WC predicts that Sc3Au (space group Pm-3n) (remark: doubtful: it includes the strain energy of another functional's geometry) has an E_f of -0.37 eV per atom.
DFT-PBEsol predicts that Sc3Pd2Mg (space group P4/mmm) has an E_f of -0.61 eV per atom.
DFT-HSE06 predicts that CaCuGa₂Si (space group Imm2, no. 44) (remark: doubtful: it includes the strain energy of another functional's geometry) has an E_f of -0.37 eV per atom.
PET-MAD-S 1.6 (machine-learned potential) gives Al₂GeSi (space group Cm, no. 8) an E_f of 0.21 eV per atom.
DFT-HSE06 gives In₁₀PN (space group P2/m, no. 10) an E_f of 0.12 eV per atom.
DFT-r2SCAN predicts that BaPdAg₂ (space group R-3m, no. 166) has an E_f of -0.27 eV per atom.
optB88-vdW predicts that ScAu₅ (space group P4/mmm, no. 123) has an E_f of -0.42 eV per atom.
DFT-HSE06 gives Ti₂C (space group Fd-3m, no. 227) (remark: doubtful: it includes the strain energy of another functional's geometry) an E_f of -0.80 eV per atom.
mBEEF predicts that ZrTiCuIn (space group P4mm, no. 99) (remark: doubtful: it includes the strain energy of another functional's geometry) has an E_f of -0.22 eV per atom.
DFT-PBEsol gives Sr₄GeS₅ (space group I4/mmm, no. 139) an E_f of -1.78 eV per atom.
GAM predicts that YNaOS (space group R-3m, no. 166) has an E_f of -1.97 eV per atom.
DFT-r2SCAN gives Mg₂TaIn (space group P4/mmm, no. 123) an E_f of 0.15 eV per atom.